Simulation summary

HSE06 run on orthorhombic Mg₂TeS (space group Pna2₁, no. 33) finished: calculated least direct gap = 3.68 eV, calculated band gap with spin-orbit coupling = 3.49 eV
r2SCAN run on tetragonal CeBiHf₆Si₈O₃₂ (space group I4̄2m, no. 121) finished: density = 6.67 g/cm³, energy above competing phases = 48 meV/atom, cohesive energy = 6.82 eV/atom
G₀W₀@r2SCAN (with r2SCAN's spin-orbit coupling added) run on orthorhombic BaVO₃Cl (space group Pnma, no. 62) finished: calculated least direct gap by G0W0 with spin-orbit coupling = 4.73 eV, calculated excess of the least direct gap over the band gap by G0W0 with spin-orbit coupling = 0.06 eV
r2SCAN+D4 run on BiTeI (space group P3m1), (0001) surface finished: surface energy = 0.1 J/m2